bare (110) face of tungsten, reaction HfCl4 → HfCl3* + Cl* at a full inhibitor layer of pinacolborane (bound by HBpin → BC6H12O2* + ½ H2; 2.7 per nm²), less one molecule per cell,, supercell area of 1.48 nm² by r2SCAN+rVV10 (remark: the inhibitors move aside, over an unknown barrier) -> interatomic distance between the reacting hafnium and chlorine atoms at the transition state 2.83 Å, interatomic distance between the reacting chlorine and tungsten atoms at the transition state 2.88 Å